We ran PBE+D3(BJ) on orthorhombic SnSeS [Imma, #74] and found that its Hill shear modulus is 24.85 GPa, its modulus of elasticity (Hill average) is 61.34 GPa, its enthalpy of mixing ΔH_mix from the Fd-3m end members SnS2 and SnSe2 is 0.671 meV atom⁻¹, its ν_VRH is 0.234, its aggregate compressional wave velocity VP is 3.769 km s⁻¹ and its aggregate shear-wave velocity VS is 2.221 km s⁻¹.
We ran DFT-r2SCAN on rhombohedral Ga2ScInO6 [R3, #146] and found that its Hill shear modulus is 84.88 GPa, its modulus of elasticity (Hill average) is 223.8 GPa, its highest zone-center phonon frequency of the computed cell is 671.8 cm⁻¹, its ν_VRH is 0.319, its aggregate compressional wave velocity VP is 7.271 km s⁻¹ and its aggregate shear-wave velocity VS is 3.752 km s⁻¹.
When tetragonal ordered Si0.75Ge0.25 [P-4m2, #115] is calculated with PET-OMAD-S (machine-learned potential), the Hill shear modulus is 48.14 GPa, the modulus of elasticity (Hill average) is 120.8 GPa, the mixing enthalpy (reference states: Si and Ge, both in space group Fd-3m) is 7.324 meV atom⁻¹, the ν_VRH is 0.255, the aggregate compressional wave velocity VP is 6.804 km s⁻¹ and the aggregate shear-wave velocity VS is 3.902 km s⁻¹.
When rhombohedral Ag6AsPS6 [R3, #146] is calculated with PET-OMat-S (machine-learned potential) (remark: doubtful: it relaxed to a cell whose proportions differ from the given one's by over 8%), the Hill shear modulus is 5.93 GPa, the modulus of elasticity (Hill average) is 16.51 GPa, the highest zone-center phonon frequency of the computed cell is 418.1 cm⁻¹, the enthalpy of mixing ΔH_mix from the R3c end members Ag3AsS3 and Ag3PS3 is -0.256 meV atom⁻¹, the ν_VRH is 0.391 and the aggregate compressional wave velocity VP is 2.572 km s⁻¹.